{"formula": "one Sr atom on a free-standing pristine TiS₂ monolayer with the octahedral 1T structure", "case": "as adsorbed, periodic sheet model with 48 atoms", "xc": "r2SCAN+rVV10", "E_vac − EF on the atom's side [eV]": 3.92}
{"formula": "single Sc adatom on suspended graphene with a six-atom vacancy formed by removing one hexagonal ring", "case": "as adsorbed, periodic sheet model with 66 atoms", "xc": "r2SCAN+rVV10", "E_vac − EF on the atom's side [eV]": 4.83}
{"formula": "tetragonal molybdenum disilicide", "sg": "I4/mmm", "case": "self-supporting film (orientation (110), thickness 1.81 nm), slab of 8 atomic layers, ordered O adlayer (5.6 atoms/nm²) on the top surface", "xc": "PBEsol on rescaled r2SCAN geometries", "remark": "this method missed its lab check on elements' work functions", "average work function of the top and bottom surfaces [eV]": 4.47}
{"formula": "clean TiN(100)", "case": "inhibitor layer of trimethoxy(propyl)silane (bound by Si(nPr)(OMe)3 → SiC5H13O2* + CH3O*), lateral cell area 1.78 nm², 0.6 molecules per square nanometre", "xc": "r2SCAN+rVV10", "remark": "its electronic state is in doubt", "electronic work function (eWF) [eV]": 2.40}
{"formula": "Cl/Mo(100) with 2.5 Cl atoms nm⁻² adsorbed on the originally clean surface", "case": "periodic surface cell, 0.79 nm² in area", "xc": "rev-vdW-DF2//r2SCAN+rVV10", "remark": "r2SCAN+rVV10 missed its lab check on level shifts; r2SCAN+rVV10's magnetism here may be an artefact", "vacuum level relative to the Fermi level [eV]": 4.80, "shift in work function (ΔΦ) caused by the surface modification [eV]": 0.44}
{"formula": "layer of adsorbed NH₃ on Si-terminated TiSi(210) (lattice parameters b < c < a)", "case": "slab area 0.97 × 10⁻¹⁴ cm² per cell", "xc": "rev-vdW-DF2", "Φ at 7.2 adsorbates per nm² [eV]": 2.16, "mean atoms-in-molecules (Bader) net charge per adsorbate at 7.2 per square nanometre [e]": -0.08, "Φ at 8.2 adsorbates per nm² [eV]": 2.21, "mean atoms-in-molecules (Bader) net charge per adsorbate at 8.2 per square nanometre [e]": -0.10}
{"formula": "an adlayer of CH2CHCH2 on Al/Co-terminated CoAl(110)", "case": "0.91 nm² cell", "xc": "rev-vdW-DF2", "Φ at 1.1 adsorbates per nm² [eV]": 4.52, "mean atoms-in-molecules (Bader) net charge per adsorbate at 1.1 per square nanometre [e]": -0.50, "Φ at 2.2 adsorbates per nm² [eV]": 4.20, "mean atoms-in-molecules (Bader) net charge per adsorbate at 2.2 per square nanometre [e]": -0.55, "Φ at 3.3 adsorbates per nm² [eV]": 4.00, "mean atoms-in-molecules (Bader) net charge per adsorbate at 3.3 per square nanometre [e]": -0.56}
{"formula": "atomic O adlayer on Cu(111)", "case": "slab area 0.9 × 10⁻¹⁴ cm² per cell", "xc": "rev-vdW-DF2", "remark": "the surface itself rearranges; at best metastable in rev-vdW-DF2; may be far too high, as forms that rebuild the surface were set aside", "Φ at 10.0 adsorbates per nm² [eV]": 5.99, "mean atoms-in-molecules (Bader) net charge per adsorbate at 10.0 per square nanometre [e]": -0.96, "Φ at 13.3 adsorbates per nm² [eV]": 7.44, "mean atoms-in-molecules (Bader) net charge per adsorbate at 13.3 per square nanometre [e]": -0.75}